DFT results

According to r2SCAN shifted to the HSE06 gap with spin–orbit coupling, SbF3 (#40) has a refractive index at long wavelengths of 1.70, an electronic permittivity of 2.90, a refractive index at 589 nm of 1.73, a birefringence at long wavelengths of 0.065, a birefringence at 589 nm of 0.073 and a Abbe number of 34. When SbF3 (Ama2) is measured, the refractive index is 1.574 (at 589 nm, least principal value). At the r2SCAN shifted to the HSE06 gap level, TaZn2LaBa2O8 (#123) shows a calculated onset above band gap of 2.80 eV, an onset of direct absorption at 10 per μm of 4.71 eV, a direct absorption at 589 nm of 0.00 per μm and an efficiency of an ideal solar cell 0.5 μm thick by direct absorption of 0.0 %. At the r2SCAN with spin–orbit coupling level, MgGeS3O12 (#161) shows a valence spin splitting of 0.00 meV and a conduction spin splitting of 0.00 meV. According to r2SCAN meta-GGA, Ag3(PO4)2 (P-1) has a field gradient Vzz (P) of -2.53 ×10²¹ V/m² and a field gradient's asymmetry (P) of 0.89. According to r2SCAN meta-GGA, GaTi6C3 (#11) has a nearest neighbours (Ti–C) of 2.06 Å and a nearest neighbours (Ti–Ga) of 2.68 Å. At the r2SCAN+rVV10 level, AlHgICl4 (#12) shows a band centre from the valence band top (filled shells, Cl 3p) of -2.15 eV. According to r2SCAN meta-GGA, ZrPdZn (P63/mmc) has a plasma frequency of 4.85 eV, a rms Fermi velocity of 4.75 ×10⁵ m/s, a resistivity times mean free path of 10.5 ×10⁻¹⁶ Ω m², a lowest plasma frequency of 4.38 eV, a highest plasma frequency of 5.67 eV and a resistivity times mean free path along best axis of 7.93 ×10⁻¹⁶ Ω m². At the r2SCAN meta-GGA level, In2BP3O12 (P63/m) shows a hole mass (in the ab plane) of 16 m_e and a hole mass (along c) of 7.3 m_e.